Calculated properties

tetragonal (P42/nmc) ZrO2 with Gd on 6.25% of the cation sites and compensating vacancies on 1.56% of the O sites, clamped to the polar phase's (001) plane at +1% biaxial strain, in its own lowest orientation, one quasi-random Zr30Gd2O63 cell
functional: DFT-r2SCAN
remark: not checked against measurements; the tetragonal cell has distorted in this method
shortest axis of the pseudocubic unit cell: 5.137 Å
bpc (apc ≤ bpc ≤ cpc): 5.150 Å
longest pseudocubic lattice parameter: 5.345 Å

Pbcn-phase Hf0.5Zr0.5O2 with Gd and Ta substituting 3.12% and 3.12% of the cations, respectively, zero stress, one Hf15Zr15GdTaO64 special quasirandom structure (SQS)
functional: DFT-r2SCAN
remark: not checked against measurements
shortest axis of the pseudocubic unit cell: 4.958 Å
bpc (apc ≤ bpc ≤ cpc): 5.232 Å
longest pseudocubic lattice parameter: 5.733 Å

O-deficient, Al-doped monoclinic HfO2 (P21/c), 6.25% of cation sites holding Al and 1.56% of O sites empty for charge neutrality, Hf30Al2O63 SQS supercell, one configuration, matched to the polar phase's (111) plane at -2% biaxial strain, own lowest-energy orientation
functional: DFT (LDA)
remark: not checked against measurements; the monoclinic phase is strongly distorted
shortest axis of the pseudocubic unit cell: 4.959 Å
bpc (apc ≤ bpc ≤ cpc): 5.091 Å
longest pseudocubic lattice parameter: 5.256 Å

Pbcn-phase HfO2 with Ga and Nb substituting 12.5% and 12.5% of the cations, respectively, zero stress, one Hf24Ga4Nb4O64 special quasirandom structure (SQS)
functional: r²SCAN+rVV10
remark: not checked against measurements
shortest axis of the pseudocubic unit cell: 4.851 Å
bpc (apc ≤ bpc ≤ cpc): 5.131 Å
longest pseudocubic lattice parameter: 5.668 Å